Computed values

Compound, Method, Remark, "E_ads (vs. isolated atom, negative = bound) [eV]"
single ruthenium atom on the (110) face of rhodium, r2SCAN+rVV10, this method missed its lab check on metal adatoms; functionals disagree on its spin; the slab's magnetism may be an artefact, -5.540